DFT results

When triclinic BaCuO2(O2) (space group P-1) is calculated with r²SCAN, the electron effective mass m_e* at 38° from a is 3.2 mₑ and the m_e* (41° from [001]) is 4.2 mₑ.